Computed values

Compound & System & Method & Remark & Summed infrared intensity of their stretches (after the step, field normal to the surface) [km/mol] \\
\hline
β-phase Si3N4 (0001) surface with areal densities of 6.0 NH2/nm² and 6.0 NH/nm² & those unreacted N-H bonds that were held in place (16 per cell) around the step N-H* + Hf(NMe2)4 → N-Hf(NMe2)3* + HNMe2, 1.5 nm² cell & finite-field PBEsol & not checked against measurements; the product may have lower forms; each bond is taken as a local mode & 149 \\